Relaxed structures from a DFT study of these cases:
- the reaction Mn* + Cl* + CH3OH(g) → Mn(OCH3)* + HCl(g) at a top Mn atom (originally bonded to 5 Cl) on MnCl2(10-14)
- the reaction Mn(OCH3)* + Cl* → Mn vacancy + MnCl(OCH3)(g) at a top Mn atom (originally bonded to 5 Cl) on MnCl2(10-14)
- the reaction Mn* + 2 Cl* → Mn vacancy + MnCl2(g) at a top Mn atom (originally bonded to 5 Cl) on MnCl2(10-14)
- the reaction Mn* + 2 Cl* + CH3OH(g) → Mn vacancy + MnCl(OCH3)(g) + HCl(g) at a top Mn atom (originally bonded to 5 Cl) on MnCl2(10-14)
- the etch reaction MnCl2(s) + CH3OH(g) → MnCl(OCH3)(g) + HCl(g) of bulk MnCl2 (R-3m)
- a top Mn atom (originally bonded to 5 Cl) carrying 1 OCH3 (the surface has 1 Cl fewer) on MnCl2(10-14)

They can include metastable forms and reference structures, such as a clean host or a free molecule. Learned potentials proposed many of the starting structures, and made any amorphous part.

A slab (1 C, 47 Cl, 3 H, 24 Mn and 1 O atoms, net moment 120 μB), relaxed in r2SCAN+rVV10 with the first 18 atoms held:
76
Lattice="13.1473 0 0 5.2802 12.0403 0 0 0 27.5" pbc="T T F"
Cl 13.055 0.14 6
Cl 2.979 2.147 6
Cl 6.051 4.154 6
Cl 9.121 6.161 6
Cl 12.193 8.168 6
Cl 15.264 10.174 6
Cl 8.175 0.903 6.336
Cl 11.246 2.909 6.336
Cl 14.317 4.916 6.336
Cl 4.241 6.923 6.336
Cl 7.312 8.93 6.336
Cl 10.383 10.937 6.336
Mn 10.707 0.38 6.488
Mn 13.779 2.386 6.488
Mn 3.703 4.393 6.488
Mn 6.774 6.4 6.488
Mn 9.845 8.407 6.488
Mn 12.916 10.414 6.488
Mn 8.017 1.128 8.832
Mn 11.089 3.141 8.83
Mn 14.167 5.154 8.83
Mn 4.099 7.157 8.833
Mn 7.169 9.174 8.841
Mn 10.219 11.163 8.842
Cl 10.514 0.655 8.92
Cl 5.546 1.565 8.874
Cl 13.593 2.673 8.92
Cl 8.615 3.577 8.905
Cl 3.528 4.681 8.92
Cl 11.686 5.59 8.902
Cl 6.605 6.684 8.929
Cl 14.762 7.595 8.903
Cl 9.667 8.678 8.932
Cl 4.689 9.597 8.878
Cl 12.724 10.683 8.93
Cl 7.753 11.61 8.872
Cl 12.995 0.155 11.289
Cl 2.988 2.207 11.287
Cl 7.948 1.205 11.398
Mn 5.469 1.658 11.431
Cl 11.041 3.216 11.396
Cl 6.069 4.134 11.388
Cl 14.121 5.233 11.395
Cl 9.135 6.138 11.441
Cl 4.055 7.251 11.398
Cl 12.209 8.147 11.442
Cl 7.115 9.3 11.418
Mn 4.639 9.701 11.436
Cl 15.278 10.156 11.388
Cl 10.124 11.268 11.417
Mn 8.564 3.641 11.469
Mn 11.642 5.659 11.458
Mn 14.724 7.672 11.465
Mn 7.635 11.787 11.459
O 2.063 0.198 13.5
Mn 13.016 0.413 13.733
Mn 2.747 2.296 13.73
Mn 5.854 4.37 13.823
Mn 15.144 10.443 13.824
Cl 5.277 1.798 13.933
Mn 9.007 6.292 13.893
Mn 12.12 8.326 13.895
Cl 4.587 9.935 13.935
Cl 8.4 3.803 13.978
Cl 11.563 5.781 13.955
Cl 14.644 7.885 13.977
Cl 3.512 4.574 14.247
Cl 10.622 0.626 14.251
H 9.013 11.3 14.337
Cl 6.648 6.593 14.354
H 7.524 10.338 14.353
Cl 12.79 10.607 14.354
C 7.931 11.344 14.469
Cl 13.662 2.568 14.583
Cl 9.799 8.478 14.558
H 7.712 11.699 15.483

A slab (1 C, 47 Cl, 3 H, 24 Mn and 1 O atoms, net moment 120 μB), relaxed in r2SCAN+rVV10 with the first 18 atoms held:
76
Lattice="13.1473 0 0 5.2802 12.0403 0 0 0 27.5" pbc="T T F"
Cl 13.055 0.14 6
Cl 2.979 2.147 6
Cl 6.051 4.154 6
Cl 9.121 6.161 6
Cl 12.193 8.168 6
Cl 15.264 10.174 6
Cl 8.175 0.903 6.336
Cl 11.246 2.909 6.336
Cl 14.317 4.916 6.336
Cl 4.241 6.923 6.336
Cl 7.312 8.93 6.336
Cl 10.383 10.937 6.336
Mn 10.707 0.38 6.488
Mn 13.779 2.386 6.488
Mn 3.703 4.393 6.488
Mn 6.774 6.4 6.488
Mn 9.845 8.407 6.488
Mn 12.916 10.414 6.488
Mn 8.021 1.14 8.833
Mn 11.092 3.143 8.836
Mn 14.161 5.151 8.836
Mn 4.086 7.148 8.831
Mn 7.166 9.162 8.829
Mn 10.233 11.174 8.837
Cl 10.523 0.662 8.93
Cl 5.546 1.578 8.895
Cl 13.589 2.663 8.929
Cl 8.613 3.588 8.877
Cl 3.513 4.661 8.922
Cl 11.684 5.588 8.896
Cl 6.595 6.673 8.92
Cl 14.757 7.591 8.895
Cl 9.674 8.689 8.922
Cl 4.689 9.59 8.888
Cl 12.74 10.699 8.929
Cl 7.757 11.608 8.895
Cl 13.056 0.095 11.409
Cl 7.961 1.261 11.407
Cl 2.962 2.135 11.385
Cl 11.005 3.249 11.411
Mn 8.527 3.719 11.429
Cl 6.026 4.163 11.356
Cl 14.094 5.239 11.404
Cl 9.124 6.19 11.356
Cl 4.034 7.207 11.383
Cl 12.211 8.179 11.388
Cl 7.133 9.234 11.382
Cl 15.304 10.155 11.41
Cl 10.177 11.269 11.403
Mn 5.47 1.671 11.462
Mn 11.628 5.695 11.463
Mn 14.714 7.686 11.466
Mn 4.648 9.651 11.451
Mn 7.687 11.686 11.466
Mn 2.752 2.375 13.824
Mn 5.816 4.467 13.789
Mn 8.931 6.506 13.788
Mn 12.077 8.469 13.829
Mn 12.848 0.248 13.884
Cl 8.357 3.979 13.937
Cl 4.6 9.728 13.937
Mn 15.251 10.406 13.883
Cl 5.334 1.917 13.952
Cl 11.455 5.92 13.953
Cl 14.567 7.869 13.965
Cl 7.576 11.892 13.965
H 9.127 1.218 14.163
O 10.883 0.113 14.299
H 10.614 2.176 14.26
Cl 13.539 2.537 14.345
Cl 3.468 4.631 14.308
Cl 6.574 6.71 14.276
Cl 9.721 8.722 14.309
Cl 12.879 10.696 14.349
C 10.116 1.274 14.624
H 9.991 1.358 15.708

A slab (1 C, 47 Cl, 3 H, 24 Mn and 1 O atoms, net moment 120 μB), relaxed in r2SCAN+rVV10 with the first 18 atoms held:
76
Lattice="13.1473 0 0 5.2802 12.0403 0 0 0 27.5" pbc="T T F"
Cl 13.055 0.14 6
Cl 2.979 2.147 6
Cl 6.051 4.154 6
Cl 9.121 6.161 6
Cl 12.193 8.168 6
Cl 15.264 10.174 6
Cl 8.175 0.903 6.336
Cl 11.246 2.909 6.336
Cl 14.317 4.916 6.336
Cl 4.241 6.923 6.336
Cl 7.312 8.93 6.336
Cl 10.383 10.937 6.336
Mn 10.707 0.38 6.488
Mn 13.779 2.386 6.488
Mn 3.703 4.393 6.488
Mn 6.774 6.4 6.488
Mn 9.845 8.407 6.488
Mn 12.916 10.414 6.488
Mn 7.99 1.13 8.828
Mn 11.06 3.192 8.802
Mn 14.183 5.177 8.827
Cl 10.491 0.676 8.9
Cl 5.515 1.533 8.933
Cl 13.593 2.704 8.899
Cl 8.583 3.581 8.884
Cl 3.531 4.651 8.927
Cl 11.7 5.617 8.883
Cl 6.614 6.621 8.922
Mn 4.127 7.142 8.864
Cl 14.809 7.605 8.931
Cl 9.706 8.642 8.922
Mn 7.203 9.096 8.876
Cl 12.748 10.675 8.926
Mn 10.228 11.13 8.864
Cl 4.76 9.574 9.049
Cl 7.746 11.527 9.049
H 12.968 0.262 10.1
C 12.829 0.49 11.157
H 11.762 0.504 11.385
Cl 7.995 1.183 11.387
H 13.253 1.471 11.374
Cl 11.027 3.247 11.354
Cl 6.043 4.068 11.431
Cl 14.132 5.193 11.387
Cl 9.152 6.114 11.411
Cl 4.096 7.134 11.441
Cl 12.277 8.142 11.431
Cl 10.248 11.154 11.44
Mn 5.502 1.562 11.505
Cl 2.976 1.941 11.506
Mn 8.546 3.639 11.452
Mn 11.662 5.677 11.451
Mn 14.787 7.629 11.501
Cl 7.274 8.991 11.466
Cl 15.453 10.093 11.505
Mn 4.839 9.544 11.685
Mn 7.743 11.443 11.684
O 5.617 11.528 11.961
Mn 5.94 4.296 13.884
Mn 9.019 6.321 13.863
Mn 12.107 8.327 13.883
Cl 5.467 1.76 14.002
Mn 2.924 2.211 13.951
Cl 8.485 3.789 13.953
Cl 11.55 5.793 13.953
Cl 14.62 7.741 13.999
Mn 15.231 10.252 13.951
Mn 5.284 12.032 13.988
Cl 4.576 9.582 14.205
Cl 7.814 11.699 14.204
Cl 10.774 0.431 14.318
Cl 13.708 2.346 14.316
Cl 3.6 4.476 14.434
Cl 6.678 6.529 14.407
Cl 9.766 8.549 14.405
Cl 12.884 10.54 14.434

A slab (1 C, 47 Cl, 3 H, 24 Mn and 1 O atoms, net moment 120 μB), relaxed in r2SCAN+rVV10 with the first 18 atoms held:
76
Lattice="13.1473 0 0 5.2802 12.0403 0 0 0 27.5" pbc="T T F"
Cl 13.055 0.14 6
Cl 2.979 2.147 6
Cl 6.051 4.154 6
Cl 9.121 6.161 6
Cl 12.193 8.168 6
Cl 15.264 10.174 6
Cl 8.175 0.903 6.336
Cl 11.246 2.909 6.336
Cl 14.317 4.916 6.336
Cl 4.241 6.923 6.336
Cl 7.312 8.93 6.336
Cl 10.383 10.937 6.336
Mn 10.707 0.38 6.488
Mn 13.779 2.386 6.488
Mn 3.703 4.393 6.488
Mn 6.774 6.4 6.488
Mn 9.845 8.407 6.488
Mn 12.916 10.414 6.488
Mn 8.024 1.142 8.834
Mn 11.095 3.144 8.837
Mn 14.162 5.152 8.834
Mn 4.085 7.158 8.836
Mn 7.157 9.157 8.829
Mn 10.239 11.169 8.829
Cl 10.532 0.663 8.929
Cl 5.551 1.574 8.898
Cl 13.597 2.668 8.929
Cl 8.619 3.582 8.901
Cl 3.513 4.671 8.929
Cl 11.683 5.592 8.879
Cl 6.584 6.668 8.921
Cl 14.756 7.595 8.898
Cl 9.666 8.681 8.92
Cl 4.679 9.599 8.897
Cl 12.746 10.696 8.922
Cl 7.762 11.598 8.889
Cl 13.092 0.12 11.407
Cl 7.973 1.235 11.405
Cl 2.986 2.102 11.408
Cl 11.037 3.264 11.412
Cl 6.038 4.14 11.388
Cl 14.077 5.255 11.41
Mn 11.597 5.726 11.432
Cl 9.095 6.172 11.356
Cl 4.017 7.244 11.406
Cl 12.196 8.196 11.356
Cl 7.104 9.214 11.384
Cl 15.278 10.181 11.386
Cl 10.206 11.244 11.384
Mn 5.481 1.652 11.47
Mn 8.547 3.676 11.469
Mn 14.699 7.699 11.465
Mn 4.637 9.693 11.468
Mn 7.718 11.658 11.452
Mn 5.822 4.381 13.826
Mn 8.883 6.479 13.785
Mn 11.998 8.512 13.787
Mn 15.147 10.475 13.825
Mn 13.039 0.374 13.879
Mn 2.772 2.251 13.88
Cl 11.425 5.989 13.942
Cl 7.669 11.736 13.938
Cl 5.369 1.859 13.968
Cl 8.406 3.927 13.958
Cl 14.527 7.926 13.953
Cl 4.489 9.878 13.967
H 13.653 4.174 14.185
Cl 10.666 0.662 14.342
O 13.953 2.119 14.298
H 12.176 3.2 14.251
Cl 3.46 4.542 14.341
Cl 6.535 6.639 14.308
Cl 9.641 8.721 14.275
Cl 12.794 10.727 14.311
C 13.197 3.286 14.629
H 13.158 3.42 15.714

A molecule (1 C, 1 Cl, 3 H, 1 Mn and 1 O atoms, net moment 5 μB), relaxed in r2SCAN+rVV10:
7
pbc="F F F"
Mn -0.264 1.081 1.478
Cl -0.493 2.075 3.399
O -0.118 0.429 -0.18
C 0.161 -0.67 -0.998
H 0.228 -0.345 -2.04
H 1.113 -1.142 -0.729
H -0.627 -1.428 -0.929
